- vacuum-separated ZrO₂ (011) slab containing 6 cation planes and constructed from the non-centrosymmetric orthorhombic structure (space group Pca2_1), polar axis c, with 3 H2O taken up on each face and 1 × (H⁺ taken off on the positive face and H⁺ added on the negative face) per 38 Å² cell: r2SCAN+rVV10 (remark: not checked against measurements) fraction of the bulk polar displacement present at the slab centre, along the bulk polar direction 108 %, abs. IP polar displacement, cations vs. anions, film center 0.215 Å, polar displacement Δz (cation minus anion) in the central layers of the slab, toward the positive surface 0.227 Å
- vacuum-separated HfO₂ (101) slab containing 10 cation planes and constructed from the non-centrosymmetric orthorhombic structure (space group Pca2_1), polar axis c, bare: r2SCAN+rVV10 (remark: not checked against measurements; it may have no barrier to the lower form; only metastable) fraction of the bulk polar displacement present at the slab centre, along the bulk polar direction 61 %, abs. IP polar displacement, cations vs. anions, film center 0.184 Å, polar displacement Δz (cation minus anion) in the central layers of the slab, toward the positive surface 0.065 Å